Simulation summary

## amorphous GaZnO_x (Ga/Zn = 1/5), O atom (bonded to 1 Ga and 3 Zn; to 1 Ga and 2 Zn without the defect; 3.08 Å from the defect) at interstitial H (charge -1; as H on metal; nearest metals Zn at 1.5 Å, Zn at 2.0 Å, Zn at 2.7 Å, Zn at 2.8 Å and Zn at 3.0 Å)
LAK on r2SCAN geometries results
remark: such values missed their lab check; a learned potential made the glass; usually not the lowest form at this charge
¹⁷O quadrupole coupling constant (C_Q): 3.55 MHz

## amorphous In-Ga oxide (In:Ga = 1:5), O atom (bonded to 3 Ga at 1.90 to 1.93 Å), defect-free, quenched sample 5
LAK on r2SCAN geometries results
remark: such values missed their lab check; a learned potential made the glass
¹⁷O quadrupole coupling constant (C_Q): 4.75 MHz

## amorphous Ga-Zn oxide (Ga:Zn = 1:1), O atom (bonded to 2 Ga and 2 Zn; 3.76 Å from the defect) at interstitial H (charge +1; as a hydroxyl; nearest metals Zn at 2.2 Å, Ga at 2.3 Å, Zn at 2.4 Å, Zn at 2.6 Å and Ga at 2.6 Å)
HSE06 on r2SCAN geometries results
remark: such values missed their lab check; a learned potential made the glass
¹⁷O quadrupole coupling constant (C_Q): 2.57 MHz

## non-crystalline In$_2$O$_3$, O atom (bonded to 3 In; 3.85 Å from the defect) at interstitial H (charge +1; as a hydroxyl; nearest metals In at 2.6 Å, In at 2.7 Å, In at 2.7 Å, In at 2.9 Å and In at 2.9 Å)
HSE06 on r2SCAN geometries results
remark: such values missed their lab check; a learned potential made the glass
¹⁷O quadrupole coupling constant (C_Q): 4.93 MHz

## amorphous InGaO_x (In/Ga = 1/2), O atom (bonded to 1 In and 2 Ga; 3.08 Å from the defect) at an O vacancy holding two H (charge 0; as two H on metals; the missing O was bonded to 1 In and 2 Ga; nearest metals Ga at 2.0 Å, Ga at 2.2 Å, In at 2.3 Å, Ga at 2.8 Å and Ga at 3.5 Å)
LAK on r2SCAN geometries results
remark: such values missed their lab check; a learned potential made the glass; the sign means little, as η is near 1
¹⁷O quadrupole coupling constant (C_Q): 2.06 MHz

## amorphous InZnO_x (In/Zn = 2/1), O atom (bonded to 1 In and 3 Zn; 3.90 Å from the defect) at an O vacancy (charge +2; the missing O was bonded to 2 In and 1 Zn; nearest metals In at 2.4 Å, Zn at 2.6 Å, In at 2.8 Å, In at 3.0 Å and In at 3.1 Å)
DFT (r2SCAN) results
remark: such values missed their lab check; a learned potential made the glass
¹⁷O quadrupole coupling constant (C_Q): -3.17 MHz
η (EFG): 0.70

## non-crystalline Ga$_2$O$_3$, O atom (bonded to 3 Ga at 1.82 to 2.00 Å) (the higher in coupling of 2 such), pristine, quenched model 7
r2SCAN with semicore states results
remark: such values missed their lab check; a learned potential made the glass
¹⁷O quadrupole coupling constant (C_Q): 6.62 MHz

## amorphous InGaO_x (In/Ga = 1/1), O atom (neighbours Ga at 1.88 Å (which has 5 O), Ga at 1.92 Å (3 O), In at 2.08 Å (5 O); 3.23 Å from the defect) at an O vacancy with one H 3.2 Å away (charge -1; as H on metal; the missing O was bonded to 1 In and 2 Ga; the metals nearest to the vacant site are In at 1.7 Å, Ga at 1.7 Å, Ga at 2.2 Å, Ga at 2.6 Å and Ga at 3.5 Å)
DFT (r2SCAN) results
remark: such values missed their lab check; a learned potential made the glass; metals trap two of the electrons, and in HSE06 such forms are almost never as stable as charge +1; includes a lasting rearrangement of the glass
¹⁷O quadrupole coupling constant (C_Q): 4.57 MHz
η (EFG): 0.43